Computed values

1. potassium gold(III) chloride in P21/c: PBEsol electron effective mass 0.85 m_0
2. Na$_2$BeGeAs$_2$ in P3m1: SCAN electron effective mass 0.35 m_0
3. BaAgPO4 in I-4: MGGAC electron effective mass 0.58 m_0
4. ordered Sr$_{0.5}$Ca$_{0.5}$As$_2$O$_4$ in Cm: LDA electron effective mass 1.46 m_0
5. WAlO$_4$ in C2/m, +2.4% biaxial strain in the (001) plane: v2-sregTM (remark: doubtful) electron effective mass 2.19 m_0
6. ordered Sn$_{0.75}$Si$_{0.25}$SSe in P2/m, +0.75% biaxial strain in the (100) plane: HLE17 electron effective mass 0.52 m_0
7. C$_6$H$_2$Cl$_2$O$_4$ in P2$_1$/c, at 3 GPa: HSE06+D3(BJ) electron effective mass 2.54 m_0
8. MgCd$_3$Zn$_2$S$_6$ in P3m1, -3% biaxial strain in the (11-20) plane: LDA electron effective mass 0.16 m_0
9. NaBa4Ta3O12 in Im-3m: r2SCAN+rVV10 electron effective mass 0.81 m_0
10. Pb2Sc2O5 in P4/mmm: mBEEF electron effective mass 0.29 m_0
11. NaAs$_3$O$_4$I$_2$ in Amm2: PBEsol+D3(BJ) electron effective mass 0.26 m_0
12. HgZn$_6$S$_7$ in R3m: BEEF-vdW electron effective mass 0.18 m_0
13. RaSrSTe in R3m, on the lattice of BaSrSTe: MS1 electron effective mass 0.42 m_0
14. C$_9$H$_6$AuClN$_3$PS$_3$ in P-1: r2SCAN+D3(BJ) (remark: doubtful) electron effective mass 5.02 m_0
15. Li$_4$H$_{16}$As$_3$PC$_4$O$_{12}$ in P1: HISS electron effective mass 0.58 m_0
16. GaB2N2As in Fmm2: HSE06 electron effective mass 0.34 m_0
17. ordered Hg$_{0.2}$Mg$_{0.8}$Se$_{0.4}$Te$_{0.6}$ in R3m: HSE06 electron effective mass 0.15 m_0
18. CBr$_3$F in Pnma: rVV10 electron effective mass 1.01 m_0
19. ordered Sn$_{1.5}$SiGe$_{0.5}$N$_4$ in Cm, at 2.5 GPa: LDA electron effective mass 0.33 m_0
20. Sc$_3$Al$_2$Ga$_2$N$_7$ in R3m: PBEsol electron effective mass 0.45 m_0
21. In$_4$Ga$_2$Se$_5$S in P3m1, at 8 GPa: LDA electron effective mass 0.09 m_0
22. Al$_3$SbO$_7$ in R3m, on the lattice of Al3PO7: HSE06 electron effective mass 0.57 m_0
23. KNaPH in P3m1, +3% uniaxial strain along [11-20], other dimensions held: HSE06 electron effective mass 0.28 m_0
24. Li$_5$AsO$_5$ in C2/m: r2SCAN electron effective mass 0.63 m_0